Computed values

Ge1 Sn9 in #160, -1.5% isotropic strain within the (0001) plane by r2SCAN → strain normal to the (0001) plane 0.786 %
SrThBr6 in R-3, +2% biaxial strain in the (0001) plane by r2SCAN → strain normal to the (0001) plane -1.622 %